First-principles data

formula, space group, measured, theory, result
tungsten disulfide (WS2), P6_3/mmc, band gap 1.35 eV (layer-type), HSE06+D3, calculated electronic band gap 1.3 eV
Ba2CdB2O6, C2/m, -, r2SCAN meta-GGA, bulk modulus K 88 GPa